DFT results

At the PBE0-D3(BJ)//ωB97X-D3(BJ) level, IrO2Cl → IrOCl + O (gas phase) (remark: not checked against measurements) shows a bond dissociation energy at 0 K of 4.77 eV.
According to RPBE, Sc-site Mn in Al-Sc compound Al3Sc in Pm-3m, no. 221 (remark: not checked against measurements) has a formation energy relative to that of Mn's most stable site (extreme Al-rich limit, where a native defect costs no energy) of 0.00 eV, a formation energy relative to that of Mn's most stable site (extreme Sc-rich limit, where a native defect costs no energy) of 1.99 eV and a formation energy relative to that of Mn's most stable site (chemical potentials midway between their two extremes) of 0.50 eV.